DFT results

(101) face of alpha-cristobalite SiO2 carrying 4.9 hydroxyls per square nanometre as single silanols, O atom (in C2H7O3Si; bonded to C and Si; one of 2 alike) of the adsorbed product of the step O-Si(nPr)(OMe)2* + H2O → O-Si(OH)(OMe)2* + C3H8 (earlier: Si(nPr)(OMe)3 binds at O-H and loses OMe as MeOH), coverage 0.61 per nm² | r2SCAN ΔSCF on r2SCAN+rVV10 geometries (remark: its lab check passed, but had no case like this; the product may have lower forms) | O 1s binding energy (referenced to the vacuum level of the adsorbate-free surface, calibrated to one measured line): 538.22 eV | ΔBE(O 1s) vs. the substrate peak: 0.25 eV | initial-state contribution to the O 1s core-level shift relative to the substrate peak: -0.14 eV | O 1s final-state shift vs. the substrate line: 0.39 eV